solid Co(C15H26P)(CO) (C15H26P has SMILES CCP(CC)CC[c-]1c(C)c(C)c(C)c1C), molecular crystal, space group P212121, 4 formula units per primitive cell by rev-vdW-DF2 → mean distance between bonded cobalt and carbon atoms 2.016 Å, mean distance between bonded cobalt and phosphorus atoms 2.113 Å, shortest O···H contact between neighbouring molecules 2.45 Å, shortest intermolecular hydrogen–hydrogen contact distance 2.19 Å, shortest C···H contact between neighbouring molecules 2.78 Å